DFT results

the reaction Si3H8* → SiH3SiH2* + SiH3* on Si-terminated C54-TiSi2(111) precovered with 5.9 I per nm², 1.36 nm² cell
functional: rev-vdW-DF2
remark: the layer has a lower arrangement that the search missed; the layer rearranges into a higher form than its reference, and a lower one may exist
d(Si–Si) at the saddle point for the bond being cleaved: 2.63 Å
absolute value of the transition-state imaginary frequency, frozen slab: 84 cm⁻¹
net Bader charge of the adsorbate at the transition state: -0.31 e
ΔZPE‡ (forward): -0.04 eV